Q: What does WC give for a substitutional cadmium impurity at the silver site in Mg-La-Ag compound MgLaAg2 (space group P63/mmc) (1 in every 16 substituted)?
A: The mean density of states in a window of roughly ±0.4 eV centred on E_F is 0.716 states/eV per atom.

Q: What does OFR2 give for calcite-type TiBO3?
A: The mean density of states in a window of roughly ±0.4 eV centred on E_F is 0.469 states/eV per atom, the spin polarization near the Fermi level is 99.91 % and the maximum local spin moment is 0.912 Bohr magnetons.

Task: estimate the r2SCAN result for iron cobalt boride (FeCoB2) (space group Pmc21).
Answer: mean density of states in a window of roughly ±0.4 eV centred on E_F 0.451 states/eV per atom, spin polarization near the Fermi level -39.94 % and maximum local spin moment 1.484 Bohr magnetons

Q: What does HSE06 give for the Ag-Pd-Au-Sn compound AgPd3Au2Sn8 (space group Pm)?
A: The mean density of states in a window of roughly ±0.4 eV centred on E_F is 0.315 states/eV per atom.

Task: estimate the SOGGA result for the Ni-Cu-Sn-Pb compound Ni6Cu2SnPb11 (space group Pm).
Answer: mean density of states in a window of roughly ±0.4 eV centred on E_F 0.526 states/eV per atom

Task: estimate the PBEsol result for a substitutional tungsten impurity at the vanadium site (9-fold site) in magnesium vanadium oxide (MgV4O10) (space group Amm2) (1 in every 12 substituted).
Answer: mean density of states in a window of roughly ±0.4 eV centred on E_F 0.224 states/eV per atom, spin polarization near the Fermi level 74.76 %, total magnetic moment per cell 6.998 Bohr magnetons and maximum local spin moment 0.667 Bohr magnetons

Task: estimate the r2SCAN result for a substitutional iron impurity at the rhodium site in Rh-Co-Ni-Al compound RhCo2Ni3Al6 (space group P4mm) (1 in every 4 substituted).
Answer: mean density of states in a window of roughly ±0.4 eV centred on E_F 0.381 states/eV per atom, spin polarization near the Fermi level 7.39 % and maximum local spin moment 0.710 Bohr magnetons

Task: estimate the r2SCAN result for neutral carbon in an interstitial position in barium silver nitride (Ba6AgN) (space group R-3) (cell size N_atoms = 32).
Answer: mean density of states in a window of roughly ±0.4 eV centred on E_F 1.060 states/eV per atom